Calculated properties

| formula | symmetry | system | functional | remark | result |
|---|---|---|---|---|---|
| ordered In0.125Al0.875N | Cm, #8 | substitutional Bi on the In site (BiIn), an ordered alloy | DFT-r2SCAN | - | distance from the Bi atom to its nearest neighbour, N (charge +2) 2.10 Å; displacement of the Bi atom from the lattice site (charge +2) 0.02 Å; distance from the Bi atom to its nearest neighbour, N (charge +1) 2.16 Å; displacement of the Bi atom from the lattice site (charge +1) 0.03 Å; distance from the Bi atom to its nearest neighbour, N (charge 0) 2.20 Å; displacement of the Bi atom from the lattice site (charge 0) 0.10 Å |
| Ti3SiC2 | P63/mmc, #194 | Al_{i} diffusion | DFT-r2SCAN | - | Bader charge of Al (at the transition state) 0.95 e; magnetic moment of Al (at the transition state) 0.0 μB; relaxation volume (at the transition state) 12.9 Å³; shortest Al-Si distance (at the transition state) 2.37 Å; shortest Al-Ti distance (at the transition state) 2.67 Å |
| O/Rh(100) with 13.9 O atoms nm⁻² adsorbed on the originally clean surface | - | 1.15 nm² cell | r2SCAN+rVV10 | a rebuilt layer, which a real surface needn't reach; from a provisional projection; its electronic state is in doubt | mean O-Rh ICOHP (added O bonded to 3 Rh) -3.26 eV; mean O-Rh bond order ICOBI (added O bonded to 3 Rh) 0.46 |
| an intermediate of the gas-phase ligand exchange ZrCl4 + AlH3 → ZrHCl3 + AlH2Cl | - | singlet, with both the old and the new bonds | ωB97X-D3(BJ) | - | Zr-Cl distance (bond that the reaction breaks) 2.70 Å; Zr-Cl Mayer bond order (bond that the reaction breaks) 0.38; Al-H distance (bond that the reaction breaks) 1.66 Å; Al-H Mayer bond order (bond that the reaction breaks) 0.60; Zr-H distance (bond that the reaction forms) 2.11 Å; Zr-H Mayer bond order (bond that the reaction forms) 0.34 |
| MgO | - | substitutional Zr on the Mg site (ZrMg), charge +2, no free-carrier scattering, 1e20 defects/cm³ | PBEsol (partly with r2SCAN force constants) + T-matrix and Boltzmann transport | the same calculation in r2SCAN missed its lab check on dopants that give free carriers; the defect's scattering is probably a little low | reduction of the lattice thermal conductivity at 300 K 28 %; added thermal resistivity at 300 K 7.1 m K/kW |
| indium gallium oxide (amorphous, 1 In per 2 Ga) | - | H that isn't a hydroxyl's at an O vacancy holding one H (charge 0; with one electron trapped on metals) | HSE06 on r2SCAN geometries | not checked against measurements; a learned potential made the glass; such forms are almost never the stable ones; some sites may ionize in a larger cell | isotropic ¹H hyperfine coupling (mean over 7 sites) 69 MHz; isotropic ¹H hyperfine coupling (lowest of 7 sites) 7 MHz; isotropic ¹H hyperfine coupling (highest of 7 sites) 162 MHz; scatter (1σ) of the isotropic ¹H hyperfine coupling (over 7 sites) 62 MHz |
| gaseous Fe(CO)2 | - | name: dicarbonyliron | ωB97M-V//ωB97X-D3(BJ) | not checked against measurements; the double hybrid and the other functionals disagree; spin-contaminated | vertical electron affinity 0.74 eV |
| tetragonal (P42/nmc) HfO2 co-doped with 6.25 at.% Y and 6.25 at.% Ta (cation basis) | - | stress-free, one quasi-random Hf28Y2Ta2O64 cell | DFT-HSE06 | not checked against measurements; the tetragonal cell is distorted, and is tetragonal only on average | mean optical permittivity 4.44 |
| gas-phase reaction Ru(EtCp)(dmpd) + H2O → Ru(EtCp)(OH) + Hdmpd | - | dmpd: 2,4-dimethylpentadienyl | CCSD(T)//PBE0-D3(BJ) | not checked against measurements; the saddle lies below the separated products; the barrier from the reactants' complex may be much higher | activation enthalpy at 298 K (one step, from separated reactants) 99.8 kJ/mol |
| gas-phase formation of Ga(C2H5)2I and C2H6 from Ga(C2H5)3 and HI by protonolysis | - | - | ωB97M-V//ωB97X-D3(BJ) | - | Eckart tunneling factor at the highest transition state (100 °C) 1.2; Eckart tunneling factor at the highest transition state (200 °C) 1.1; Eckart tunneling factor at the highest transition state (300 °C) 1.1; Eckart tunneling factor at the highest transition state (400 °C) 1.1 |
| α-cristobalite SiO2(101) with 4.9 single silanols per nm² | - | etch step (*O)2SnF2 + HF(g) + H2O(g) → (*O)SnF3···*OH + H2O(g) (HF adding across the Sn-O back bond, with H2O as the proton's relay; once the site has reacted with 1 HF; Sn in place of the reacting Si atom; the site also has a dative bond to *OH), 1.63 nm² cell | r2SCAN+rVV10 | this method missed its lab check on barriers; a barrierless path may exist; a higher saddle may lie on the way; the product is barely a minimum; the saddle covers only a later part of the step; the saddle covers only part of the step | reverse barrier (from the adsorbed products) 0.01 eV |
| initially clean Si(100)-p(2×2) (asymmetric dimers) with 6.8 HCl/nm² added | - | recoil ejection of SiCl3 from the surface, kick along the outward normal to the group SiCl3 as a whole, which has 1 Si-Si bond to the surface and whose Si lies 1.03 Å below the highest atom, 1.18 nm² cell at 0 K, one trajectory after a recoil of 4.343 eV | r2SCAN molecular dynamics | - | largest displacement in the slab (as the SiCl3 comes clear) 0.79 Å |
| hydroxylated α-Al2O3(0001), with 15.3 bridging OH per nm² | - | reaction O-H* + O-BCl2* → (O)2BCl* + HCl (later ligand exchange; following O-H* + BCl3 → O-BCl2* + HCl; the grafted B is bonded to one O of the surface), 1.37 nm² cell | ωB97M-V//r2SCAN+rVV10 | r2SCAN+rVV10 missed its lab check on barriers | activation barrier 0.50 eV; reverse barrier (from the adsorbed products) 0.84 eV; overall barrier (largest rise from any state to a later one, desorption included) 0.52 eV |
| bare (-111) surface of monoclinic HfO2 | - | surface O atom (bonded to H and 2 Hf; 0.1 Å above the adsorbate-free surface's top heavy atom) beside reacted H2S (split into SH (on Hf) and H (on O)), coverage 0.76 per nm² | HSE06 ΔSCF on r2SCAN+rVV10 geometries | its lab check passed, but had no case like this; other products may be lower | core-level O 1s binding energy (from the vacuum level of the adsorbate-free surface, calibrated to one measured line) 537.03 eV; core-level O 1s binding-energy shift (relative to the substrate's own line) 1.54 eV |
| Li2PdGa | F-43m, #216 | (110) top surface, current along [1-10], single crystal with fully diffuse surfaces | r2SCAN + a Boltzmann size-effect model | not checked against measurements; its bulk resistivity comes from a calculation that missed its lab check | thin-film resistivity at 295 K (5 nm thick) 14.0 μΩ cm; thin-film resistivity at 295 K (10 nm thick) 11.5 μΩ cm; thin-film resistivity at 295 K (20 nm thick) 10.0 μΩ cm |
| low-density non-crystalline InGaZnO4 (mass density 5.53 g/cm³) | - | In atom (bonded to 6 O; 2.87 Å from the defect) at interstitial H (charge +1; as a hydroxyl; nearest metals Zn at 2.3 Å, Ga at 2.5 Å, In at 2.6 Å, Zn at 2.8 Å and In at 2.9 Å) | DFT-r2SCAN | such values missed their lab check, which had only other elements; a learned potential made the glass | quadrupole coupling C_Q of ¹¹⁵In 224 MHz; field-gradient asymmetry η 0.61 |